Simulation summary

Compound & Space group & Case & Method & Remark & Result \\
\hline
partially F-substituted Si(100)-(2×1):H (one H per dimer atom, 1.7 H nm⁻² exchanged for F) & - & 1.18 nm² cell & r2SCAN+rVV10 & from a provisional projection & bond-averaged F-Si ICOHP for added F atoms with Si coordination number 1 -7.96 eV; ICOBI-derived mean bond order of F–Si bonds formed by added F having 1 Si in the first coordination shell 0.65 \\
pseudomorphic Rh on Nb(110) & - & 3 monolayers & r2SCAN+rVV10 & - & Φ 4.65 eV; shortest distance between the first layer and substrate Nb atoms 2.61 angstrom; QTAIM (Bader) charge per atom of the first layer -0.49 e; absolute Hirshfeld spin moment per atom of the top layer 1.39 Bohr magnetons; surface-layer d-band centre with respect to the Fermi level -1.72 eV \\
ZnInGaO4 & R3m & Al on Zn's site, ordered model, charge +1, no free-carrier scattering, 1e20 defects/cm³ & PBEsol (partly with r2SCAN force constants) + T-matrix and Boltzmann transport & the same calculation in r2SCAN missed its lab check on dopants that give free carriers; the real, disordered material conducts heat much less well & avg. phonon-defect scattering rate (ΔM only, f = 0.5 THz) 0.0019 ns⁻¹; avg. phonon-defect scattering rate (ΔM only, f = 1 THz) 0.031 ns⁻¹; avg. phonon-defect scattering rate (ΔM only, f = 1.5 THz) 0.16 ns⁻¹; avg. phonon-defect scattering rate (ΔM only, f = 2 THz) 0.62 ns⁻¹; avg. phonon-defect scattering rate (ΔM only, f = 3 THz) 8.0 ns⁻¹; avg. phonon-defect scattering rate (ΔM only, f = 4 THz) 19 ns⁻¹ \\
NH$_{2}$/NH-terminated amorphous Si$_{3}$N$_{4}$ (4.3 NH$_{2}$/nm², 4.3 NH/nm²) & - & reaction Ru(dmbd)(CO)3 → Ru(dmbd)(CO)2* + CO (Ru(dmbd)(CO)3 = tricarbonyl(2,3-dimethylbutadiene)ruthenium) at a full inhibitor layer of acetic acid (bound by AcOH + NH2* → C2H3O2* + NH3; 4.3 per nm²), 1.16 nm² cell, gas at 10 Pa & transition-state theory on r2SCAN+rVV10 & not checked against measurements; a spectator ligand has slipped on or left its metal; its edge-sharing tetrahedra may be unusually reactive; one patch of a glass that a learned potential made; the slab has a lower form; with estimated vibrations & log10 A (s⁻¹), reaction from the adsorbed state, 250 °C 14.2; log10 of the surface reaction rate constant relative to the adsorbed state, k in s⁻¹, T = 250 °C -11.9 \\
Si substituting for Co at the asymmetric 61.9° grain boundary (1 -5 5)/(-7 -1 1) (Σ17) in fluorite CoSi2 & - & lowest arrangement found, 1.98 antisite atoms per nm² & r2SCAN meta-GGA & not checked against measurements; a lower structure may exist & avg. segregation energy per anti-site atom (ref. substitutional site in bulk CoSi$_{2}$, negative = attractive) -0.72 eV \\
an isolated pair of neutral Sr and I atoms & - & lowest electronic state found, positive if the I end is positive & scalar-relativistic r2SCAN & - & dipole at 1.4 Å internuclear separation -0.62 D; dipole at 1.5 Å internuclear separation 0.37 D; dipole at 1.6 Å internuclear separation -0.81 D; dipole at 1.8 Å internuclear separation -2.83 D; dipole at 2 Å internuclear separation -3.19 D; dipole at 2.2 Å internuclear separation -3.04 D \\
GeH4 adsorbed on fluorinated monoclinic HfO2(001), with 7.6 bridging F per nm² & - & coverage 0.95 per nm², intact & rev-vdW-DF2//r2SCAN+rVV10 & not checked against measurements; one of several forms of this termination; the surface is metastable, as it has a lower form & E$_{ads}$ (negative for stable adsorption) -0.35 eV \\
process MoOClI(g) + e⁻ → MoClI(g) + O⁺(g) + 2e⁻ & - & - & PBE0-D3(BJ)//ωB97X-D3(BJ) & not checked against measurements & 0 K thermochemical limit for the reaction 20.23 eV \\
gas-phase dissociative electron attachment e⁻ + MoO2Cl2(OMe2) → MoO2Cl(OMe2) + Cl⁻ & - & - & r2SCAN-D4//ωB97X-D3(BJ) & not checked against measurements & 0 K thermochemical limit for the reaction 0.18 eV \\
aqueous cleavage of the Si-O bond of Si(OH)2F-OSi(OH)3 (a cluster model of SiO2) by water (helped by acetic acid) & - & 3 further explicit waters, etchant at 1 mol/L, an alternative to the lowest path found, associative path & ωB97M-V/C-PCM//B3LYP-D4 & this method missed its lab check & effective activation Gibbs energy at 25 °C (maximum rise above the lowest preceding minimum, reactants included) 71.9 kJ mol⁻¹ \\
polar orthorhombic (Pca21) Hf$_{0.5}$Zr$_{0.5}$O$_{2}$ with Ba on 3.12% of the cation sites and compensating vacancies on 1.56% of the O sites & - & (001) film at +3% biaxial strain, one quasi-random Zr16Hf15BaO63 cell, single domain, axis 1 the long one and 3 along the polarization as counted from fluorite & r2SCAN+rVV10 & not checked against measurements & effective piezoelectric coefficient d$_{33}$,f of a clamped film along the film normal -10.42 pm/V \\
alpha-Al$_{2}$O$_{3}$ & #167 & Ge dopant on an Al site, charge +1, no free-carrier scattering, averaged over directions & r2SCAN + T-matrix and Boltzmann transport & this method missed its lab check on dopants that give free carriers; the defect's scattering is probably a little low & κ$_{lat}$(300 K) at a defect concentration of 1×10¹⁷ cm⁻³ 39.5 W/(m K); phononic thermal conductivity at 300 K with 1 × 10¹⁸ defects per cubic centimeter 39.5 W/(m K); lattice thermal conductivity at 300 K for a defect concentration of 1 × 10¹⁹ cm⁻³ 38.8 W/(m K); lattice contribution to the thermal conductivity at 300 K with 1 × 10²⁰ defects per cm³ 34.3 W/(m K); 300 K lattice thermal conductivity at a defect density of 1E21 cm-3 21.6 W/(m K) \\
gaseous BF2(NH2) & - & name: aminodifluoroborane & ωB97M-V//ωB97X-D3(BJ) & - & N 2p AO contribution to the ionized MO (vertical ionization) 85 %; F 2p AO contribution to the ionized MO (vertical ionization) 9 %; B 2p AO contribution to the ionized MO (vertical ionization) 5 %; RMS radius of the orbital vacated by vertical ionization 1.2 angstrom \\
vapor-phase oxidative addition of CH$_{3}$CH$_{2}$I at the metal center of Ru(dmbd)(CO)$_{2}$ leading to Ru(C$_{2}$H$_{5}$)(dmbd)I(CO)$_{2}$ & - & dmbd: 2,3-dimethylbutadiene & ωB97M-V//ωB97X-D3(BJ) & this method missed its lab check on activation energies; backside and radical paths weren't searched & H(TS) − H(separated reactants) at 298 K on the singlet (S = 0) surface 54.1 kJ mol⁻¹ \\
amorphous InGaZnO_x (In/Ga/Zn molar ratio 1/1/2) & - & O atom (bonded to 1 In, 1 Ga and 2 Zn; 3.36 Å from the defect) at interstitial H (charge -1; as H on metal; nearest metals Zn at 1.7 Å, Ga at 1.7 Å, Zn at 2.9 Å, Zn at 3.0 Å and In at 3.3 Å) & r2SCAN meta-GGA & such values missed their lab check; a learned potential made the glass; usually not the lowest form at this charge; includes a lasting rearrangement of the glass & C_Q(¹⁷O) 4.35 MHz; EFG asymmetry parameter η 0.64 \\
the gas-phase reaction ReCp(CO)2(SMe2) → ReCp(CO)(SMe2) + CO & - & - & ωB97M(2)//PBE0-D3(BJ) & not checked against measurements & bond dissociation enthalpy (BDE) at 298 K 277.4 kJ mol⁻¹ \\